Computed values

A Si atom (in C6H16NSi; bonded to 2 H and N, and to 2 O of the surface) of the adsorbed product of the step SiH3* → SiH2* + H* (earlier: SiH3(NiPr2) dissociates at its bond to NiPr2) on bare α-Al2O3(0001) (coverage 0.73 per nm²) was studied in r2SCAN ΔSCF on r2SCAN+rVV10 geometries (remark: not checked against measurements; the product may have lower forms), where its core-level Si 2p3/2 binding-energy shift (relative to Si bonded to 3 H and N in gaseous SiH3(NiPr2)) equals -0.21 eV, its initial-state part of the Si 2p3/2 shift (relative to Si bonded to 3 H and N in gaseous SiH3(NiPr2)) equals 1.06 eV and its final-state (screening) part of the Si 2p3/2 shift (relative to Si bonded to 3 H and N in gaseous SiH3(NiPr2)) equals -1.27 eV.